Simulation summary

We ran DFT (PBEsol) on Au2HgSiS3Te (Cm) (remark: doubtful: it relaxed to a cell whose proportions differ from the given one's by over 8%) and found that its mean atomic volume is 23.6 Å³/atom.